DFT-r2SCAN predicts that an O vacancy with added H near the interface of HfO2 on GaN(0001) (0.8 Å into the amorphous HfO2 from interface 1, the Ga face, (0001), of GaN against HfO2) (remark: one site in one model; includes a wider rearrangement of the stack; not checked against measurements) has a binding energy of H relative to an interstitial H 4.6 Å into the amorphous HfO2, EF at the conduction-band minimum of GaN (positive = bound) of 0.64 eV.